First-principles data

the third transition state in the aqueous cleavage of the Si-O bond of SiF3-OTi(OH)3 (a cluster model of a silicate of Ti) by HF2⁻, 3 further explicit waters, etchant at 1 mol/L, associative path; at this point: 3 H transfers by ωB97M-V/SMD//B3LYP-D4 -> WBI of the Si–O bond to the leaving group 0.51, partial charge on the central Si from IAO population analysis 1.97 e, IAO partial charge of the leaving oxygen atom -0.81 e
Zn substituted for the threefold-coordinated Al of a dangling bond backed by three N, near the interface of Si3N4 with the polar faces of Al0.25Ga0.75N, in Al0.25Ga0.75N, 0.7 Å from the metal-polar Al0.25Ga0.75N(0001)/Si3N4 interface (no. 1) by HSE06 hybrid DFT (remark: one site in one model; a hybrid's energy for a metal is a doubtful reference; not checked against measurements) -> passivation reaction energy (negative if exothermic) exchanging atoms with hcp Zn and fcc Al (Fermi level at mid-gap of Al0.25Ga0.75N) 1.96 eV
monoclinic HfO2 in P21/c, S on O's site next to Ti on Hf's site, charge 0, on the O site with 4 Hf at 2.14 to 2.25 Å, atom: S with 1 Ti at 2.29 Å, 3 Hf at 2.48 to 2.49 Å and 6 O at 2.72 to 2.93 Å, part of the defect by r2SCAN meta-GGA -> S Bader charge q (ground state) -1.06 e
HCOOH on hydroxylated bixbyite In2O3(111) with 3.4 bridging OH per nm², coverage 0.56 per nm², reacted: split into CHO2 (on In) and H (on O), 1 O-H bond opened by ωB97M-V//r²SCAN+rVV10 (remark: not checked against measurements; other products may be lower) -> adsorption energy of the reacted state relative to the gas-phase molecule (negative if exothermic) -1.70 eV
HfSiO4 in I41/amd, P on Si's site next to a vacancy of Hf, charge -1 by r2SCAN meta-GGA (remark: such values missed their lab check) -> O 1s binding energy shift from the defect-free crystal in the initial-state approximation, for one atom 2.9 Å from the defect centre (highest value of 3 site types at this distance) 0.30 eV, initial-state Si 2p BE shift vs. pristine bulk (one atom, 2.9 Å from defect center) -0.19 eV, initial-state O 1s BE shift vs. pristine bulk (one atom, 3.0 Å from defect center) -1.78 eV, initial-state O 1s BE shift vs. pristine bulk (one atom, 3.2 Å from defect center) 1.76 eV, initial-state Si 2p BE shift vs. pristine bulk (one atom, 4.0 Å from defect center) -0.82 eV, initial-state O 1s BE shift vs. pristine bulk (one atom, 4.1 Å from defect center) -1.15 eV
Zn substituting for one Ti atom at a depth of 1.1 Å in Si/Ti-terminated Ti5Si3(0001), optimized geometry has Zn off its nominal site by rev-vdW-DF2 (remark: this method missed its lab check on pure metals) -> substitution energy E_sub (Zn on the Ti site, elemental solid reference states) 1.67 eV, energy of segregation from the corresponding site 3.8 Å deep to this site (negative if favorable) 0.10 eV
GaN, Cd dopant on a Ga site next to a N vacancy, charge +1, spin 1/2, about Cs symmetry, nucleus: Ga with 3 N at 1.89 to 1.90 Å, 3.18 Å from the atom with the most spin, mean of 2 alike by r²SCAN on HSE06 geometries (remark: this charge is never the stable one; the isotropic part lacks core polarization; in a test radical the isotropic part was over 25% off the all-electron value) -> ⁶⁹Ga isotropic hyperfine coupling 61.7 MHz, b(⁶⁹Ga) (axial hf term, A∥ = a + 2b) 28.3 MHz
gas-phase protolysis Rh(C2H4)2Cp + CH3C(O)OH → Rh(CH3C(O)O)(C2H4)2 + CpH by PW6B95-D3(BJ)//ωB97X-D3(BJ) (remark: the same calculation in ωB97M-V missed its lab check on transition metals' reaction enthalpies) -> ΔHr(T = 298 K) 78.0 kJ/mol
cubic CTa in #225, vacancy-assisted Rh migration, substituting for C, as a complex with a vacant C site by PBEsol on r²SCAN geometries (remark: not checked against measurements) -> solute–vacancy binding enthalpy at 0 K (positive when the pair is bound) 0.12 eV
step TiF4* + SiCl3* → TiF3* + SiCl3F* on the Si/Ti-terminated (131) facet of C54-TiSi2 (axes a < b < c) by rev-vdW-DF2 (remark: this method puts whole depositions too far uphill) -> ΔEr (each adsorbed species calculated separately) 1.22 eV
AlH(CH3)2* → Al(CH3)2* + H* on F-precovered Al/Rh-terminated RhAl(110) (11.9 F/nm²), slab area 1.01 × 10⁻¹⁴ cm² per cell by rev-vdW-DF2 (remark: this method puts whole depositions too far uphill; the surface itself rearranges; an adsorbed state may be short-lived; it may split as it lands; the layer rearranges into a lower form than its reference; the layer has a lower arrangement that the search missed; may include a further rebuilding of the surface) -> ΔEr (each adsorbed species calculated separately) -0.42 eV
a-In-Zn-O (cation ratio In:Zn = 1:3), O atom (bonded to 1 In and 3 Zn; to 1 In and 2 Zn without the defect; 2.85 Å from the defect) at an O vacancy (charge +2; the missing O was bonded to 4 Zn; nearest metals Zn at 2.2 Å, Zn at 2.4 Å, Zn at 2.5 Å, Zn at 2.8 Å and Zn at 3.5 Å) by r2SCAN meta-GGA (remark: such values missed their lab check; a learned potential made the glass) -> nuclear quadrupole coupling constant C_Q of ¹⁷O 4.54 MHz, EFG asymmetry parameter η 0.10
HfF4(100) surface, ligand transfer F* + SiCl4 → Cl* + SiFCl3, which hands Cl to a top Hf atom (originally bonded to 6 F; already with 2 Cl in place of as many F), periodic surface cell, 1.52 nm² in area by ωB97M-V//r²SCAN+rVV10 (remark: r2SCAN+rVV10 missed its lab check on barriers; other bonds change too) -> energy barrier of the back reaction from the adsorbed products 1.54 eV
m-O2Zr, Fe dopant on a Zr site, μ_tot(q = 0) = 4 μB, μ_tot(q = -1) = 5 μB by HISS + one-dimensional multiphonon theory with HSE06 coupling (remark: the spin is unsure; the host also self-traps holes; near or past the s-wave limit, so it only shows fast capture; such values missed their lab check badly, and real capture can be far faster) -> hole trapping cross-section at room temperature, direct multiphonon mechanism, trap charge -1 before capture 4e-14 cm²
P/Ti(0001) (single adatom) by transition-state theory on r²SCAN+rVV10 with PBEsol's prefactor (remark: this method missed its lab check on barriers) -> jump rate per path along the easiest diffusion direction at 25 °C 4.4e+08 s⁻¹, jump rate per path along the easiest diffusion direction at 100 °C 3.1e+09 s⁻¹, jump rate per path along the easiest diffusion direction at 250 °C 2.8e+10 s⁻¹, jump rate per path along the easiest diffusion direction at 400 °C 9.6e+10 s⁻¹
ferroelectric Pca2_1 Hf0.5Zr0.5O2(001) film sandwiched between Mo(110) electrodes under short-circuit conditions, MFM stack with abrupt interfaces, single-domain ordered-alloy FE of 8 cation layers, BCC molybdenum strained to the FE lattice, P counted from nonpolar cubic fluorite by LDA on r²SCAN+rVV10 geometries (remark: the same calculation in r2SCAN+rVV10 missed its lab check; includes any change in the interface's bonding) -> n-type SBH difference between polarization states (away from minus toward the electrode) 0.07 eV